First-principles data

Within harmonic transition-state theory on r2SCAN+rVV10//rev-vdW-DF2, bond cleavage in Si$_2$Cl$_6$* forming SiCl$_2$SiCl$_3$* + Cl* on Si-terminated tetragonal MoSi$_2$(112) after preadsorption of 6.5 Cl atoms nm⁻² (1.24 nm² cell) (remark: the same calculation in rev-vdW-DF2 missed its lab check on clean surfaces' barriers; the saddle has no imaginary mode on a rigid slab; the surface itself rearranges; the layer rearranges into a higher form than its reference, and a lower one may exist; may include a further rebuilding of the surface; the barrier may be too low, as DFT didn't follow the whole path; may be too fast, as any rise to the separated fragments isn't counted) is found to have a base-10 logarithm of the reaction probability per incident gas molecule at 300 °C, if not blocked by the layer of -14.9.
an extra Sn atom in phosphosilicate glass with one P to eight Si (charge 0, mean over cells) was studied in r2SCAN meta-GGA (remark: the glass is a bond-switching model; charge or spin leaves the guest in some cells), where its Bader net charge q$_B$ of Sn at the top of the migration barrier equals 1.05 e, its M$_{tot}$ (migration transition state) equals 0.0 Bohr magnetons, its distance from Sn to its nearest atom at the transition state of migration equals 2.24 Å and its transition-state strain energy of the glass matrix for migration equals 5.29 eV.
Si on Hf's site next to a vacancy of O in HfSiO4 in I41/amd (in its lowest form at each charge) was studied in DD-r2SCAN (remark: its two charges lie on unlike sites or axes; not checked against measurements), where its transition level ε(2+/0) measured from the VBM equals 4.54 eV, its rate of change with pressure of E$_T$ − E$_V$ for the (+2/0) level equals 6 meV/GPa and its linear pressure coefficient of E$_{CBM}$ − ε(+2/0) equals 18 meV/GPa.
Interstitial B in Bi3SbTe6 in R-3m (an ordered alloy) was studied in HSE06 + a hydrogenic model with r2SCAN's band mass (remark: a lower state may be missing; spin-orbit coupling matters here, and is left out; this method missed its lab check), where its transition level ε(1+/0) measured from the VBM equals 0.72 eV and its donor ionization energy (1+/0) equals 0.00 eV.